When MgRh2Si2 (space group I4/mmm) is calculated with r2SCAN, the formation energy is -0.75 eV per atom.
When tetragonal CoAu3Zn4 (space group P4/mmm) is calculated with r2SCAN, the formation energy is -0.15 eV per atom.